{"formula": "NaLi2AgSr2S4", "sg": "No. 8", "xc": "HISS+SOC", "remark": "doubtful: it includes the strain energy of another functional's geometry", "ΔH_mix relative to NaLi3Sr2S4 (Cm) and NaAg3Sr2S4 (Cm) [meV per atom]": 2.860}